Computed values

Task: estimate the r2SCAN result for an In atom (bonded to 4 O; to 5 O without the defect; 2.31 Å from the defect) at an O vacancy with one H 2.6 Å away (charge -1; as H on metal; the missing O was bonded to 4 In; the metals nearest to the vacant site are In at 1.8 Å, In at 2.1 Å, In at 2.3 Å, In at 3.0 Å and In at 3.9 Å) in a-In2O3 (remark: not checked against measurements; a learned potential made the glass; it may ionize in a larger cell; metals trap two of the electrons, and in HSE06 such forms are almost never as stable as charge +1; without the cell's charged background, about 0.2 eV higher per unit of positive charge; with the core hole its sign may differ).
Answer: initial-state chemical shift of the In 1s binding energy from its mean in the defect-free film 0.24 eV and initial-state indium 1s core-electron binding energy minus that of the same atom without the defect 0.37 eV

Task: estimate the ωB97X-D3(BJ) result for the product complex of the gas-phase protolysis Pt(CH2CHCH2)2 + CH3C(O)OH → Pt(CH2CHCH2)(CH3C(O)O) + CH3CHCH2 (singlet).
Answer: d(H–C) for the bond formed by the reaction 1.10 Å and H-C Mayer bond order (bond formed by the reaction) 0.96

Task: estimate the r2SCAN result for an extra Mo atom in amorphous SiOₓ with x = 1.75 (charge +3, Fermi level at mid-gap, mean over cells' lowest sites) (remark: not checked against measurements; the glass is a bond-switching model).
Answer: heat of solution relative to bulk Mo 10.12 eV and dissolution energy with respect to a free Mo atom 4.51 eV

Q: What does HISS give for the complex formed by Nb on the Hf site and interstitial H in baddeleyite-type HfO2 (total spin moment of 1 μB in the -1 charge state and 2 μB in the -2 charge state, with a metastable structure in the -1 charge state) (remark: the pair isn't bound at some charges)?
A: The generalized coordinate change ΔQ, charge states -1/-2 is 1.57 amu^½ Å and the largest single-atom relaxation between charge states -1 and -2 is 0.13 Å.

Task: estimate the HSE06 ΔSCF on r2SCAN+rVV10 geometries result for a surface O atom (bonded to Si, and to Al of the adsorbate; 0.1 Å above the adsorbate-free surface's top heavy atom) beside the adsorbed product of the step O-H* + AlMe2(OiPr) → O-AlMe(OiPr)* + CH4 on amorphous SiO2 with 4.1 OH per nm² (coverage 0.69 per nm²) (remark: its lab check passed, but had no case like this; one small patch, and a learned potential made the glass; the surface is metastable, as it has a lower form; the product may have lower forms).
Answer: O 1s BE (vs. E_vac of the adsorbate-free surface, one-point calibration to experiment) 537.05 eV and O 1s binding energy shift relative to the substrate peak -1.12 eV

Q: What does RPBE on rescaled r2SCAN geometries give for one argon atom captured by a single vacancy in W (Im-3m) (remark: not checked against measurements; the small cell strains the interstitial, raising its energy)?
A: The base-10 logarithm of the number of vacancies per host atom needed to bind half of the argon atoms at 100 °C is -117.9, the base-10 logarithm of the number of vacancies per host atom needed to bind half of the argon atoms at 400 °C is -65.6 and the base-10 logarithm of the number of vacancies per host atom needed to bind half of the argon atoms at 800 °C is -41.4.

Task: estimate the PBEsol result for the band of the In-N stretch of N bonded to two C and In (mixed with the skeletal bend at N bonded to two C and In; one mode per cell) at the reacting site after the step SiMe3(NMe2) → SiMe3* + NMe2* on bare InAs(110) (1.6 nm² cell) (remark: not checked against measurements; the product may have lower forms; rough, from few k-points).
Answer: in-plane infrared intensity I_x + I_y per cell 17 km/mol

Task: estimate the LAK on r2SCAN geometries result for a Zn atom (bonded to 4 O; 3.94 Å from the defect) at an O vacancy (charge +2; the missing O was bonded to 1 In, 1 Ga and 1 Zn; nearest metals Ga at 1.9 Å, Zn at 2.1 Å, In at 3.0 Å, In at 3.1 Å and In at 3.4 Å) in amorphous 1:2:1 indium-gallium-zinc oxide (remark: such values missed their lab check; a learned potential made the glass; the structure isn't a minimum in HSE06; includes a lasting rearrangement of the glass).
Answer: ⁶⁷Zn C_Q 25.8 MHz